Calculated properties

Within r²SCAN, the RbY2TlS4 (11-20) surface [P-6m2] (film 10.0 angstroms in thickness) is found to have a calculated E_g^dir of 2.456 eV.